Calculated properties

WSi2 in I4/mmm, C11b structure, in compression along [001], other stresses relaxed by RPBE -> true compressive stress at 12% compression 95.5 GPa, true compressive stress at 14% compression 116.2 GPa, true compressive stress at 16% compression 133.2 GPa
β-Si3N4(0001) with 6.0 NH2 and 6.0 NH per nm², band of the antisymmetric deformation of CH3 bonded to Si (4 modes per cell) at the reacting site after the step N-H* + SiMe3(NMe2) → N-SiMe2(NMe2)* + CH4, 1.5 nm² cell by PBEsol (remark: not checked against measurements; the product may have lower forms; rough, from few k-points) -> in-plane IR intensity per cell (x + y) 12 km/mol
wurtzite BeO in P63mc, vacancy on O's site, charge +2, no free-carrier scattering, 1e20 defects/cm³ by HSE06 (partly with r2SCAN force constants) + T-matrix and Boltzmann transport (remark: the same calculation in r2SCAN missed its lab check on dopants that give free carriers; the defect's scattering is probably a little low; a lower structure may have been missed; this charge state may not be the stable one) -> phonon thermal conductivity normal to the c-axis at 300 K 167 W m⁻¹ K⁻¹, lattice thermal conductivity along the c axis at 300 K 171 W m⁻¹ K⁻¹
gas-phase reaction In(NMe2)2(OH) → In(NMe2)2 + OH by a collision-limit estimate on CCSD(T)//PBE0-D3(BJ) (remark: not checked against measurements; the program warned about an electronic state) -> log10 of an upper bound on the high-pressure rate constant in s⁻¹ at 200 °C -22.3, log10 of an upper bound on the high-pressure rate constant in s⁻¹ at 300 °C -15.3, log10 of an upper bound on the high-pressure rate constant in s⁻¹ at 400 °C -10.4
H/Si(111) at a coverage of one H on every top-layer Si atom, etch step (*Si)SiH2Cl + HF(g) + H2O(g) → *SiH + H2O(g) + SiH2ClF(g) (HF breaking the last Si-Si back bond, with H2O as the proton's relay), 1.15 nm² surface cell by transition-state theory on HSE06-D3(BJ)//r2SCAN+rVV10 with a CCSD(T) cluster correction (remark: r2SCAN+rVV10 missed its lab check on barriers) -> log base 10 of the per-second reaction rate constant of the adsorbed species at 25 °C -10.1, log base 10 of the per-second reaction rate constant of the adsorbed species at 250 °C -1.5, log base 10 of the per-second reaction rate constant of the adsorbed species at 600 °C 3.0
Al(CH3)2Cl adsorbed on the W (110) facet by optB88-vdW//rev-vdW-DF2 (remark: the same calculation in rev-vdW-DF2 missed its lab check; some starts fell apart, so it may be short-lived) -> adsorption energy (negative values indicate binding) -2.03 eV, formation energy (reference phases: Al(s), CH4(g), HCl(g), H2(g)) -2.10 eV
aluminum in Fm-3m, cubic, Ti_Al-B_i pair, 108-site supercell, pair separation 4.46 Å, 1 common host neighbor, B coordinated by 6 Al by r2SCAN (remark: not checked against measurements; the interaction reaches far, so further shells and periodic images may matter; may not be converged with the k-mesh) -> pair binding energy (positive when binding is favorable) 0.112 eV
OH-terminated amorphous Al2O3 (7.2 OH nm⁻²), C atom (bonded to 3 H and C) of intact adsorbed BuNH2, areal coverage of 0.90 per square nanometer by PBEsol ΔSCF on r2SCAN+rVV10 geometries (remark: not checked against measurements; one small patch, and a learned potential made the glass; the surface is metastable, as it has a lower form) -> core-level C 1s binding-energy shift (relative to C bonded to 3 H and C in gaseous BuNH2) -0.47 eV
a-InGaZnO (In:Ga:Zn = 1:4:1) with one O atom replaced by N, at an O site with original bond lengths of 1.83 and 1.87 Å (Ga–O) and 2.25 Å (In–O) by r2SCAN (remark: a learned potential made the glass; not checked against measurements, and a related check on crystals missed; the RPA puts such levels lower in energy; one site in one model) -> (+1/-1) defect level below the bottom of the conduction band 1.00 eV
near-interface Ti_Ga in an a-HfO2/a-InGa3Zn2O8 stack, 3.0 Å into the a-InGa3Zn2O8 from interface 1 by TASK (remark: one site in one model; shallow levels aren't counted) -> charge state stable throughout the band gap of amorphous InGa3Zn2O8 1 e
Hf2Si2O5N2 in the amorphous state, reaction Si-N + H2O → Si-OH + H-N of one molecule with one Si-N bond, single site selected for low E_TS, d(Si–N) = 1.69 Å, attacked Si bonded to 3 O + 1 N, leaving N to 1 Si + 3 Hf at θ = 95°, 97°, 138° from this bond by rev-vdW-DF2 on r2SCAN+rVV10 geometries (remark: not checked against measurements; a learned potential made the glass; other bonds change too; the search is unsure in glasses with a metal) -> energy of the pre-reaction complex relative to the gas-phase molecule and the bare glass -0.60 eV
gaseous IrMeCl3, name: trichloro(methyl)iridium by CCSD(T)//ωB97X-D3(BJ) (remark: not checked against measurements; a ground state's spin is unsure) -> EA_adiab 3.44 eV, vertical detachment energy (VDE) of the anion 3.63 eV